substrate-free HfO2 film 6 cation layers thick, cut parallel to the (100) plane of the antipolar Pbca crystal, orientation referred to a 10.0 Å × 5.2 Å × 5.0 Å cell, in-plane strain εxx = εyy = +3%, uncovered faces
functional: r2SCAN+rVV10
remark: not checked against measurements; it may have no barrier to the lower form; only metastable
surface energy (mean of both faces, relative to the equally strained crystal): 2.2 J/m2
E − E_bulk(monoclinic P21/c, unstrained): 730.9 meV per cation
excess energy over the most stable geometry identified for the same slab: 61 meV per cation
magnitude of the vacuum-level offset between the two faces: 0.00 eV

isolated slab with 6 metal-atom layers built from bulk P21/c ZrO2 in the (001) orientation, 2 HF adsorbed on each surface per 27 Å² cell
functional: r2SCAN+rVV10
remark: not checked against measurements
surface energy (mean of both faces, relative to the crystal and free HF at 0 K): -0.7 J/m2
energy measured from the monoclinic (P21/c) bulk and a reservoir of free HF at 0 K: -189.0 meV per cation
integral adsorption energy per HF, starting from the uncovered film (negative for exothermic uptake): -2.096 eV

isolated slab with 6 metal-atom layers built from bulk P21/c Hf0.5Zr0.5O2 in the (100) orientation, ordering: alternating Hf/Zr planes, surface substitution: O → 2 Cl, substitutions per face per cell: 1, cell area: 27 Å²
functional: one-shot HSE06 on r2SCAN+rVV10 orbitals and geometries
remark: not checked against measurements
surface energy (mean of both faces, relative to the crystal and free HCl and H2O at 0 K): 1.0 J/m2
relative energy (references: monoclinic P21/c bulk, free HCl and free H2O, 0 K): 284.3 meV per cation
surface reaction energy for HCl on the bare film, per O swapped for 2 Cl with H2O eliminated (negative if downhill): -1.237 eV
Δ(E_vac − E_VBM) relative to the bare film (bulk VBM, mean of the two faces): 1.18 eV